DFT results

| Crystal | Space group | Functional | Result |
|---|---|---|---|
| Cr2 Mn1 O8 Sb1 | Cmmm, #65 | r2SCAN+U | Mn magnetic moment -2.47 μB; Cr magnetic moment 2.14 μB |
| Au1 Mn2 Se4 | C2/m, #12 | r2SCAN meta-GGA | Mn magnetic moment 3.61 μB; Au magnetic moment -0.03 μB |